Simulation summary

- otherwise H-passivated 4H-SiC(0001) surface with bilayer-high steps, reaction B(CH3)3(g) → B(CH3)2* + CH3* (dissociative adsorption; B(CH3)2 goes to the C atom and CH3 to the Si atom) at an atom of a step's edge and a top atom bonded to it (bare C and bare Si), surface supercell of 2.62 nm²: r2SCAN+rVV10 transition-state interatomic distance of the B–C bond made in the reaction 2.55 angstrom, transition-state interatomic distance of the C–Si bond made in the reaction 2.41 angstrom, TS bond length of the B–C bond that is cleaved 1.62 angstrom, lower bound on the imaginary frequency of the transition state 111 cm^-1